Computed values

the reaction CH2NC* → CHNC* + H* on Co/Si-terminated CoSi(100) by harmonic transition-state theory on optB88-vdW//rev-vdW-DF2 (remark: the same calculation in rev-vdW-DF2 missed its lab check on barriers) → base-10 logarithm of the forward reaction rate constant in s⁻¹ at 200 °C 8.4, base-10 logarithm of the forward reaction rate constant in s⁻¹ at 300 °C 9.1, base-10 logarithm of the forward reaction rate constant in s⁻¹ at 400 °C 9.7, log₁₀(k_−1/s⁻¹), reverse step, per site with θ = 1 for each reacting adsorbate, T = 300 °C 11.6
α-quartz silica, hydrogen interstitial defect, charge +1, atom: Si with 4 O at 1.58 to 1.76 Å, 2.3 Å from the defect by r2SCAN ΔSCF (remark: such values missed their lab check; the frozen core may make Si's shifts 10 to 20% too large) → Si 2p core-level shift relative to the perfect crystal 1.71 eV, Si 2p BE shift due to initial-state effects, relative to the perfect lattice 1.73 eV, screening contribution to the Si 2p binding-energy shift with respect to the pristine crystal -0.02 eV